crystal & space group & functional & computed smallest direct band-gap energy E$_{g}$,dir [eV] & computed band gap including spin-orbit coupling [eV] & experiment \\
\hline
InAlN$_{2}$ & Pmc2$_{1}$ & hybrid DFT (HSE06) & 2.54 & 2.54 & Al0.5In0.5N (alloy, wurtzite, P63mc): optical gap 2.56 eV (film, sputtered on sapphire, degenerate n-type 10^20-10^21 cm-3, Burstein-Moss shifted) \\